Simulation summary

According to HSE06 (partly with r2SCAN force constants) + T-matrix and Boltzmann transport, substitutional F on the O site in ZnO (charge state +1, free-carrier scattering neglected, defect concentration 1 × 10²⁰ cm⁻³) (remark: the same calculation in r2SCAN missed its lab check on dopants that give free carriers; the defect's scattering is probably a little low) has an average defect scattering rate of 1.5 THz phonons from the force-constant difference alone of 0.47 ns⁻¹, an average defect scattering rate of 2 THz phonons from the force-constant difference alone of 2.6 ns⁻¹, an average defect scattering rate of 3 THz phonons from the force-constant difference alone of 37 ns⁻¹ and an average defect scattering rate of 4 THz phonons from the force-constant difference alone of 32 ns⁻¹. At the r2SCAN+rVV10 level, Ag(111) under 3% of biaxial tension shows a surface d-band centre of Ag, referenced to the Fermi energy of -4.35 eV. According to HSE06-D3(BJ)//r2SCAN+rVV10, the etch step (*Si)2(*SiF)SiF + F2(g) → (*Si)(*SiF)SiF2 + *SiF (F2 breaking the Si-Si back bond; doped with As; As in place of a subsurface Si, two bonds from the site) on F-Si(100) surface (2×1, 1 F on each dimer atom) (supercell cross-section 1.18 nm²) (remark: not checked against measurements; a state is metallic, and so sensitive to the k-mesh; for very heavy doping, and the dopant's effect is uncertain by about 0.1 eV; its electronic state is in doubt) has an E_rxn (product minus isolated reactants) of -6.80 eV. At the transition-state theory on ωB97M(2)//PBE0-D3(BJ) level, the gas-phase reaction SiH2I2 + HF → SiH2FI + HI (remark: not checked against measurements; the barrier from the reactants' complex may be much higher) shows a log10(k′/s⁻¹), with k′ the pseudo-first-order rate constant at 100 Pa co-reactant and 200 °C of -8.7, a log10(k′/s⁻¹), with k′ the pseudo-first-order rate constant at 100 Pa co-reactant and 300 °C of -6.6 and a log10(k′/s⁻¹), with k′ the pseudo-first-order rate constant at 100 Pa co-reactant and 400 °C of -5.2.